Simulation summary

Formula & Case & Theory & Remark & Average length of the stretching bonds [Å] \\
\hline
alpha-cristobalite SiO2 (101) surface carrying 4.9 × 10¹⁴ single silanols/cm² & band of the O-H stretch of hydrogen-bonded OH bonded to Si (one mode per cell) at the reacting site after the step O-H* + RuCp2 → O-Ru(C5H5)* + CpH, computational cell 1.6 nm² in area & rev-vdW-DF2 & the product may have lower forms & 0.990 \\
clean Si(001)-2×1 & band of the symmetric Si-Cl stretch of Cl bonded to Si (one mode per cell) at the reacting site after the step SiH2Cl2(g) → SiHCl2* + H* (at the two atoms of one dimer (bare Ge and bare Ge)), 2.4 nm² cell & PBEsol & the product may have lower forms & 2.055 \\